Simulation summary

VNi<sub>2</sub>Si (vanadium nickel silicide) [P2<sub>1</sub>/m, monoclinic] by SCAN+rVV10 -> optical reflectance for 589 nm light 58.00 %, refractive index n (λ = 589 nm) 3.571, k (589 nm) 3.621, refractive index n (λ = 193 nm) 1.820, k (193 nm) 1.947
Mg<sub>2</sub>BeCd<sub>3</sub>S<sub>6</sub> (magnesium beryllium cadmium sulfide) [P3m1, trigonal] by DD-r2SCANH -> theoretical bandgap 3.18 eV